Calculated properties

formula, space group, system, functional, remark, result, experiment
AlB2-type YSi2, -, "vanadium incorporated on the silicon sublattice, 1 in 24", HSE, doubtful: it includes the strain energy of another functional's geometry, substitution energy E_sub -0.71 eV, -
monoclinic Ni2Cu intermetallic, C2/c, "(001) face, 10.1 Å film", r2SCAN+rVV10, -, electron work function 4.96 eV, -
orthorhombic Mn2NiPd9Ga2 intermetallic, Cmmm, middle pair, r²SCAN, doubtful, net μ_spin per cell 20.29 Bohr magnetons; pair interaction energy (negative = attractive) -0.239 eV, -
orthorhombic Al2 Cu1 Ga1 Ir2 Ti3(010) surface, Amm2, 12.4 Å film, HSE12s, -, electron work function 4.47 eV, -
trigonal S1 Se3 Sn1 Ta1, P3m1, "neutral tin on the sulfur site, 24-atom cell, from the pure elements", rev-vdW-DF2, -, energy of formation 2.14 eV, -
BaAu2SiSe4, I222, -, r²SCAN, -, a 6.610 Å; unit cell dimension b 8.090 Å; lattice parameter c 8.332 Å, -
hexagonal C1 Hf1 Nb1 Sn1(11-20) surface, P6_3mc, 8.1 Å film, r²SCAN, -, surface energy γ 1.95 J/m2, -
orthorhombic ordered Cd0.5Zn0.5Se0.5Te0.5, I2_12_12_1, "neutral vacancy on the zinc sublattice, 32-atom cell, from the pure elements", r2SCAN+SOC, doubtful: it includes the strain energy of another functional's geometry, energy of formation 2.84 eV, -
monoclinic As1 Bi1 La4 Se2, P2/m, "neutral native bismuth interstitial, 32-atom cell", r²SCAN, -, "near-Fermi-level density of states (DOS, window half-width ≈ 0.4 eV) 0.438 states/eV per atom", -
tetragonal VPt6Pd intermetallic, P4/mmm, -, r²SCAN, -, a 3.906 Å; lattice parameter c 7.795 Å, -
Au5In, R32, "Pb substituting for In, 1 in 4", GGA-PBEsol, doubtful, "near-Fermi-level density of states (DOS, window half-width ≈ 0.4 eV) 0.338 states/eV per atom", -
rhombohedral LuCd17S18 (lutetium cadmium sulfide), R3m, -, MS1, -, calculated largest spacing between adjacent energy levels near the Fermi level 1.736 eV; calculated HOMO-LUMO energy gap ΔEHL 0.000 eV, -
orthorhombic Ca2ZrO4 (calcium zirconium oxide), Pbam, -, rigid-ion Morse (force field), -, modulus of rigidity (Hill average) 65.20 GPa; Young's modulus (Voigt–Reuss–Hill average) 168.3 GPa; Poisson's ratio (Hill) 0.290; polycrystalline longitudinal elastic wave velocity vl 7.313 km/s; transverse elastic wave velocity in the polycrystal 3.974 km/s; Debye temperature derived from elastic moduli 554.0 K, -
rhombohedral Ti4Ru intermetallic, R-3m, "(11-20) face, 4.4 Å film", r²SCAN, -, mean nearest-neighbour distance 2.477 Å; film thickness (nucleus to nucleus) 2.252 Å; shortest interatomic contact 2.444 Å, -
monoclinic ordered Cs0.5Rb0.5InO, Cm, -, HSE03+SOC, -, electron effective mass 0.46 m_e, -
Sc2S3, Fddd, "I substituting for S (site 2 of 2), 1 in 24", GGA-PBEsol, -, calculated largest spacing between adjacent energy levels near the Fermi level 0.847 eV; calculated HOMO-LUMO energy gap ΔEHL 0.000 eV, undoped Sc2S3 (Fddd): band gap 2.8 eV
monoclinic Sc2Te3 (scandium telluride), P2_1/m, "(010) face, 8.1 Å film", WC, -, ionisation energy 5.48 eV, -
orthorhombic PtAg intermetallic, Pmmn, "lead incorporated on the silver sublattice, 1 in 16", GGA-PBEsol, -, "near-Fermi-level density of states (DOS, window half-width ≈ 0.4 eV) 0.461 states/eV per atom", -
tetragonal SrS3 (strontium sulfide), P-42_1m, "(100) face, 10.0 Å film", GGA-PBEsol, -, conduction band minimum below the vacuum level 4.01 eV, -
orthorhombic Fe2Co3PtNi2 intermetallic, Cmmm, -, EV93, -, magnetic moment per atom 1.56 μB per atom, -
tetragonal Ca2Pt4CuGe3 (calcium platinum copper germanide), P-4m2, -, r²SCAN, -, a 4.164 Å; lattice parameter c 10.53 Å, -
tetragonal MgWRh6 intermetallic, P4/mmm, "aluminum incorporated on the magnesium sublattice, 1 in 4", HSE, doubtful: it includes the strain energy of another functional's geometry, substitution energy E_sub -1.31 eV, -
orthorhombic B6 C1 Na1, Amm2, -, HSE, -, calculated Eg 2.47 eV, -
tetragonal La2ZnIn intermetallic, P4/mmm, "(110) face, 5.3 Å film", r2SCAN+SOC, "doubtful: the cells may differ in a second way, such as a distortion that only some of them made, so their differences needn't come from the stated change", electron work function 2.94 eV, -